Calculated properties

PET-OMat-S (machine-learned potential) run on Ga₃Al₃As₃Bi₂Sb in Cm (remark: without LO-TO splitting) finished: top optical phonon = 300 cm-1
DFT (PBEsol) run on W₂Ti(100) in Fmmm, 6.3 Å film finished: surface energy = 3.47 J/m2
PET-OMat-S+D3(BJ) (machine-learned potential) run on tetradymite-type Sb₂SeTe₂ in R3̄m, atomically thin sheet, 2 layers finished: cleavage energy = 0.40 J/m2
HSE06@PBE run on ordered In₀.₅Ga₀.₅N(112̄0) in P3m1, 6.7 Å film finished: ionization energy = 6.18 eV
DFT-LDA run on 2H beta-gallium monoselenide, atomically thin sheet, 1 layer finished: ionization energy = 5.88 eV; vs observed: GaSe (phase not stated): ionisation energy = 5.4 eV
DFT (PBE) run on AlCu in R-3m, Ir substituting for Al, 1 in 16 finished: lattice constant a = 2.746 Å, lattice constant c = 12.55 Å, mean distance from the doped site to its 12 nearest neighbours = 2.675 Å, change in volume per atom = -1.175 %
DFT (PBEsol) run on ordered MgSe₀.₇₅Te₀.₂₅(010) in Cm, 4.3 Å film finished: ionization energy = 6.20 eV
DFT (PBE) run on LiAgCl2 in Pmmn finished: hole mass (harmonic mean over directions) = 1.078 m_e
r²SCAN+rVV10 run on PdNiGeSi in P21/m, (001) surface, 12.0 Å film finished: work function = 4.74 eV
DFT-LDA run on PdAu in R-3m, Pt substituting for Au, under +1% of biaxial strain in the (0001) plane ({111} on the underlying cubic axes), 25% Pt (remark: doubtful) finished: density of states within about 0.4 eV of the Fermi level = 0.940 states/eV per atom
r2SCAN meta-GGA run on ordered AlP₀.₂As₀.₈(100) in Imm2, 6.0 Å film finished: ionization energy = 5.61 eV
PET-OMat-S+D3(BJ) (machine-learned potential) run on LiAuTe₄(010) in P2/c, 13.1 Å film finished: surface energy = 0.49 J/m2